Crystal, Space group, Method, Result
orthorhombic AlMg6SbTe7Zn, Pmn21, r2SCAN+rVV10, E_hull (compound itself excluded from the hull) 13 meV atom⁻¹
tetragonal GaGe4Hf9, I4/mcm, r2SCAN, bulk elastic modulus 137 GPa